r2SCAN+rVV10 gives a film of cubic lanthanum tristannide (110) on cubic HoTl(110) a work of separation of 1.68 J/m², a shortest distance across of 3.03 Å and a contact potential of 0.46 eV.